Simulation summary

Formula  Symmetry  Case  Functional  Remark  Result
Ge1 Hf3 O8  P2/m, no. 10  neutral hydrogen interstitial defect, 24-atom supercell  HSE06 hybrid DFT  -  calculated largest eigenvalue gap in the neighborhood of the Fermi level 4.008 eV; calculated energy gap between occupied and unoccupied states 0.000 eV
Ba3 Sb3 Sr2  P63/mcm, no. 193  -  r²SCAN+D3(BJ)  -  average DOS within approximately ±0.4 eV of the Fermi level 0.370 states/eV per atom
S5 Te1 Zr3  -  two-dimensional structure  HSE06 hybrid DFT  -  calculated largest eigenvalue gap in the neighborhood of the Fermi level 1.562 eV; calculated energy gap between occupied and unoccupied states 1.562 eV
La13Zn2  P-1  -  HSE06 hybrid DFT  -  average DOS within approximately ±0.4 eV of the Fermi level 1.100 states/eV per atom
C3 Hf2 N1 V2  Pmmm, no. 47  neutral vacancy on the vanadium sublattice (next to 4 C and 2 N), 32-site supercell, all Δμ = 0 relative to the elemental phases  r²SCAN+SOC  -  formation energy E_f 3.44 eV
Ba1 Ga1 Pt1  P213, no. 198  (001) slab, 6.8 Å thick film  r2SCAN meta-GGA  -  specific surface energy 0.81 J/m2
NiSn2  Pnma  (010) surface, 8.0 Å film  r²SCAN+rVV10  -  specific surface energy 1.06 J/m2
As1 Be13 Te12  P-1, no. 2  pair arrangement: intermediate  GFN1-xTB (tight binding)  doubtful: it relaxed to a cell whose proportions differ from the given one's by over 8%  pair interaction energy (negative = attractive) -0.056 eV
Cd1 Sc2  Fmmm, no. 69  -  DFT (PBEsol)  -  volume 22.1 Å³/atom
Al4 Fe3 Mn2  P-3m1, no. 164  (10-10) slab, 7.1 Å thick film  PBEsol+SOC  -  specific surface energy 2.31 J/m2
HoVO4  I41/amd  (110) surface, 10.0 Å film  HSE06 hybrid DFT  -  maximum site-projected spin moment 3.943 μ_B
Rb2PdH4  I4/mmm  K substituting for Rb, 1 in 8  HISS  -  calculated largest eigenvalue gap in the neighborhood of the Fermi level 4.333 eV; calculated energy gap between occupied and unoccupied states 4.333 eV
Ca2MgZn3  R-3m  -  HSE06 hybrid DFT  -  average DOS within approximately ±0.4 eV of the Fermi level 0.492 states/eV per atom
CoPd5  Cmmm  (100) surface, 5.7 Å film  HSE03  -  magnetic moment per atom 0.70 μB per atom
Pd1 Rh1 Se3  R-3, no. 148  (10-10) slab, 3.7 Å thick film  optB88-vdW  doubtful: it includes the strain energy of another functional's geometry  specific surface energy 0.60 J/m2
Ge2 Si1 Sn1  Imm2, no. 44  (110) slab, hydrogen-terminated film, 11.8 Å thick  r²SCAN+rVV10  -  electron affinity χ 3.49 eV